With PBEsol, we obtain for body-centered cubic W (crystal structure from r2SCAN) a mean Fermi velocity v_F of 9.68 ×10⁵ m/s.